[DFT-r2SCAN] zinc-blende ZnSe in F-43m, vacancy of Zn, net spin 0 μB at charge 0 and 1 μB at charge -1, in a metastable form at charge -1 (remark: the spin is unsure; one charge would lose its carrier to a band; this method missed its lab check): (0/-1) acceptor level above the valence band = -0.07 eV, (0/-1) acceptor level below the conduction band = 1.94 eV
[RPBE on rescaled rev-vdW-DF2 geometries] layer of atomically adsorbed N on the CoSi(100) face terminated by both Co and Si, 10.3 N atoms per nm² (remark: the same calculation in rev-vdW-DF2 missed its lab check on pure metals; the clean slab may be magnetic; metastable, as a structure with another adatom moved lies over 1 eV lower): mean adsorption energy per N atom, N taken from gaseous NH3 minus 3/2 H2, negative if exothermic = 1.50 eV
[rev-vdW-DF2//r²SCAN+rVV10] β-Si3N4(10-10) slab capped with 4.5 NH2/nm² and 4.5 NH/nm², etch step (*N)3Si(OH) + H2O(g) → (*N)2Si(OH)2 + *NH (H2O breaking the Si-N back bond, with a neighbouring group of the surface as the proton's relay), 1.32 nm² surface cell (remark: not checked against measurements): pre-reaction adsorption energy (negative = favorable) = -0.59 eV, reaction energy from separated reactants to product = -0.24 eV, reaction energy from separated reactants to product at the most favorable site found = -0.38 eV
[r²SCAN on r²SCAN+rVV10 geometries] clean α-Al2O3(1-102), Cl atom (bonded to Si, and to Al of the surface) of intact adsorbed SiMe3Cl, at a coverage of 0.82/nm² (remark: at best metastable, as a reacted form is lower): ground-state QTAIM charge of Cl = -0.80 e, final-state Bader charge of Cl, including the core-hole charge = -0.04 e, ΔN_Bader of the adsorbate (core-hole state minus ground state, overestimates charge transfer) = 0.10
[r²SCAN on HSE06 geometries] zincblende gallium(III) arsenide, Ga(As)–N(As) center, charge +1, spin 1/2, about C1 symmetry, nucleus: As with 4 Ga at 2.44 to 2.46 Å, 4.06 Å from the atom with the most spin (remark: rough, as it's sensitive to the k-mesh): arsenic-75 quadrupolar coupling constant CQ = 7.21 MHz
[PBEsol (partly with r²SCAN force constants) + T-matrix and Boltzmann transport] zincblende aluminium arsenide, F(i), defect charge -1, carrier-phonon scattering not included (remark: the same calculation in r2SCAN missed its lab check on dopants that give free carriers; the defect's scattering is probably a little low): κph (T = 300 K, n_def = 1 × 10¹⁷ cm⁻³) = 70.4 W m⁻¹ K⁻¹, κ_lat(300 K) at a defect concentration of 1×10¹⁸ cm⁻³ = 69.3 W m⁻¹ K⁻¹, κ_lat(300 K) at a defect concentration of 1×10¹⁹ cm⁻³ = 60.9 W m⁻¹ K⁻¹, lattice thermal conductivity at 300 K for a defect concentration of 1 × 10²⁰ cm⁻³ = 34.7 W m⁻¹ K⁻¹, κL at 300 K with 1 × 10²¹ defects/cm³ = 13.5 W m⁻¹ K⁻¹
[DFT-PBEsol] Ru (ruthenium metal) in Fm-3m, stretched along [110], otherwise unconstrained (remark: the same calculation in r2SCAN missed its lab check; in r2SCAN an instability sets in before the peak): ideal tensile strength (first maximum of the true stress) = 40.9 GPa
[HSE06-D3(BJ)//r²SCAN+rVV10] α-cristobalite SiO2(101) with 4.9 single silanols per nm², reaction O-Ti(OMe)3* + H2O → O-Ti(OH)(OMe)2* + MeOH (co-reactant's ligand exchange; following O-H* + Ti(OMe)4 → O-Ti(OMe)3* + MeOH; the grafted Ti is bonded to one O and one OH of the surface), 1.63 nm² cell: calculated thin-slab band gap including surface states before the reaction = 5.65 eV, E_HOMO (slab, vs. vacuum, before reaction) = -7.62 eV, energy of the slab's lowest unoccupied state relative to the vacuum level before reaction = -1.96 eV, calculated E_LUMO − E_HOMO of the thin slab in the TS configuration (surface states counted) = 5.84 eV, calculated gap between the highest occupied and lowest unoccupied levels of the reacted thin slab (surface states included, any gaseous product removed) = 6.38 eV, energy of the slab's highest occupied state with respect to vacuum after reaction and desorption of any gaseous byproduct = -8.11 eV
[r²SCAN+rVV10] H-covered InN(000-1), reaction GaH(g) + H* → GaH2* (insertion in a surface bond) at a surface N atom, H on three top atoms in four, 1.30 nm² cell: R(Ga-N) in the transition-state geometry, new bond = 3.12 Å, R(Ga-H) in the transition-state geometry, new bond = 1.74 Å, d(N–H) at the TS (bond cleaved) = 1.58 Å, lower-bound estimate of the transition structure's imaginary frequency = 1070 1/cm
[ωB97M-V/SMD//B3LYP-D4] HF2⁻-induced splitting of MoO2(OH)-OMoO2OH (MoO3 model cluster) at its Mo–O bond under aqueous conditions, 1 supplementary explicit water, [etchant] 1 mol/L, the new group coordinating to the metal as the first step (remark: this method missed its lab check; the metal has fewer neighbors than in many solids, so may react far more easily than its film; the metal may hold too few waters; with so few waters the barrier may be far off; ωB97M-V's barriers on metals are below measured ones; forms with a further bridge, which can be much lower, were left out): Gibbs energy of activation at 25 °C taken as the largest increase from the reactants or any preceding minimum = 32.5 kJ mol⁻¹, log₁₀(k_TST/s⁻¹) per bond (25 °C, [etchant] = 1 M) = 7.1
[r²SCAN molecular dynamics] Si(100)-(2×1), with one F on each dimer atom, one impact of a neutral 25 eV Kr atom, incident along the normal, on a line that passes 1.31 Å from Si 2.5 Å below the top and 0.63 Å from Si 3.9 Å below the top, slab at 0 K, at the moment of the greatest force on the projectile (remark: one trajectory, not a mean): F_net on the projectile = 12.2 eV/Å, distance from the impinging particle to its closest silicon neighbor = 2.03 Å, projectile depth d below the host's uppermost atom (d < 0 above it) = 1.13 Å, kinetic energy (KE) of the impinging particle = 12.25 eV
[DFT-r2SCAN] a Ga vacancy near the interface of Al2O3 on Ga-terminated GaAs(001), 6.1 Å into the GaAs from interface 1, the upper cation-terminated (001) face of GaAs against Al2O3, at a site bonded to 4 As (remark: one site in one model; a metastable level in HSE06; not converged with the cell's size; a broken-symmetry spin state; the same calculation in HSE06 missed its lab check): ε(-1/-2) − E_VBM, GaAs = 0.14 eV
[r²SCAN+rVV10//rev-vdW-DF2] the reaction PtO(Cp)* → PtO* + (Cp)* on Pt(111) (remark: the same calculation in rev-vdW-DF2 missed its lab check; an adsorbate's ring lies on the surface, and has nearly left its metal): activation energy from the adsorbed reactant = 0.68 eV
[LAK on r²SCAN geometries] amorphous phase of In-Ga-Zn-O with 1:3:6 cation stoichiometry, O atom (bonded to 1 Ga and 3 Zn at 1.88 to 2.00 Å), quenched structure 5, no defects (remark: such values missed their lab check; a learned potential made the glass): nuclear quadrupole coupling constant C_Q of ¹⁷O = -2.82 MHz
[DFT-r2SCAN] dangling bond on a silicon atom with two nitrogen and one oxygen nearest neighbors, in the vicinity of the Si4O5N2/Si(001) interface, 4.1 Å into the amorphous Si4O5N2 from interface 1, total charge 0, reaction: Si• + H2S → Si-SH + H (remark: one path at one site in one model; the end was held apart, and is no minimum; a doubtful saddle; no saddle lies above both ends; only H's modes are counted; not checked against measurements): change in forward barrier height due to zero-point energy, for hydrogen = -0.190 eV, ZPE correction to Ea,fwd with D in place of H = -0.134 eV, zero-point shift of the backward barrier, protium = 0.000 eV, zero-point energy correction to the reverse barrier for deuterium = 0.000 eV, zero-point energy correction to the reaction energy, with hydrogen = -0.190 eV, zero-point vibrational energy (ZPVE) correction to the energy of reaction, deuterium case = -0.134 eV
[r²SCAN-D4//ωB97X-D3(BJ)] reactant complex of the gas-phase oxidative addition Rh(EtCp)(CO) + HI → RhH(EtCp)I(CO), in the singlet electronic state (remark: not checked against measurements): H(298 K) − ΣH(free reactants, 298 K) = -102.9 kJ mol⁻¹